r2SCAN+rVV10//rev-vdW-DF2 predicts that the reaction Pt(CH3)3(Cp)* → Pt(CH3)3* + (Cp)* on Si-terminated PtSi(011) (axes b < a < c) precovered with 5.7 Cl per nm² (1.58 nm² cell) (remark: the same calculation in rev-vdW-DF2 missed its lab check on clean surfaces' barriers; the surface itself rearranges; the layer rearranges into a higher form than its reference, and a lower one may exist; DFT didn't follow the whole path) has a forward activation barrier from the adsorbed reactant of 1.11 eV and an E$_a$,app (from the gas-phase reactant) of 0.63 eV.
RPBE//rev-vdW-DF2 predicts that the reaction Ni(CH2CHCH2)(Cp)* → Ni(cyclo[CCHCHCHCH])(CH2CHCH2)* + H* on Ni/Si-terminated NiSi(010) (axes b < a < c) (remark: the barrier may be far too high, as the path may not begin at the reactant's lowest pose) has a forward activation barrier from the adsorbed reactant of 0.88 eV and an E$_a$,app (from the gas-phase reactant) of 0.27 eV.
optB88-vdW//rev-vdW-DF2 gives the reaction Hf(NH3)CpCl3* → Hf(NH2)CpCl3* + H* on Hf/N-terminated HfN(100) (remark: the same calculation in rev-vdW-DF2 missed its lab check; an adsorbate's ring lies on the surface, and has nearly left its metal; the barrier may be far too high, as the path may not begin at the reactant's lowest pose) a forward activation barrier from the adsorbed reactant of 1.95 eV.
RPBE//rev-vdW-DF2 gives CH$_2$CCHC* → CH$_2$C* + CHC* on Ir(111) precovered with 3.9 O atoms/nm² (supercell area of 1.03 nm²) a forward activation barrier from the adsorbed reactant of 1.44 eV, a reverse activation barrier from the separately adsorbed products of 0.96 eV and a ΔE$_{TS}$ relative to the clean surface (gas-phase reference for both) of 0.46 eV.